formula; case; functional; remark; log10 of the site-normalized net reaction rate in s⁻¹ at 150 °C, with competing channels neglected; log10 of the site-normalized net reaction rate in s⁻¹ at 250 °C, with competing channels neglected; log10 of the site-normalized net reaction rate in s⁻¹ at 350 °C, with competing channels neglected
amorphous HfO₂ film surface with an areal OH density of 6.7/nm²; "reaction [C2H5S]* + Hf(NMe2)4 → NMe2* + [C2H5S]Hf(NMe2)3 (Hf(NMe2)4 = tetrakis(dimethylamido)hafnium) at a full inhibitor layer of ethanethiol (bound by EtSH + OH* → C2H5S* + H2O; 3.3 per nm²), 1.19 nm² surface unit cell, gas-phase pressure of 10 Pa"; transition-state theory on ωB97M-V//r2SCAN+rVV10; "not checked against measurements; from a constrained structure, not a true saddle; in the adsorbed product the ligand only bridges to the surface; one patch of a glass that a learned potential made; the products lie above the transition state; with estimated vibrations"; -5.8; -6.2; -6.4